Simulation summary

formula	case	functional	remark	barrier to diffusion (highest point of the easiest path through the glass, relative to the lowest site) [eV]
Y₂O₃ with an amorphous structure	one N2 molecule, at one cell's bottleneck, in a ring of 4 Y and 4 O atoms, centred 1.33 Å from the nearest atom of the undisturbed glass, closest contact N to O 2.00 Å	r²SCAN on r²SCAN+rVV10 geometries	not checked against measurements; a learned potential made the glass; bonds of the glass change; the gas is partly an ion, which semilocal DFT favours; a lower path may be missing; counted from a lower form of the glass	3.30
amorphous LaAlO3	one Kr atom, at one cell's bottleneck, in a ring of 1 Al, 4 La and 5 O atoms, centred 1.32 Å from the nearest atom of the undisturbed glass, closest contact Kr to O 2.73 Å	r²SCAN on r²SCAN+rVV10 geometries	not checked against measurements; a learned potential made the glass; bonds of the glass change; a lower path may be missing; counted from a lower form of the glass	3.95
Hf₂Si₂O₅N₂ with an amorphous structure	one triplet O2 molecule, at one cell's bottleneck, in a ring of 2 Hf, 4 Si, 2 N and 4 O atoms, centred 1.84 Å from the nearest atom of the undisturbed glass, closest contact O to O 2.32 Å	r²SCAN+rVV10	not checked against measurements; a learned potential made the glass; the search can miss sites where the gas takes an electron or reacts; for the intact gas, which may also react with the glass; the gas is partly an ion, which semilocal DFT favours; some of the gas's spin passes to the glass	2.37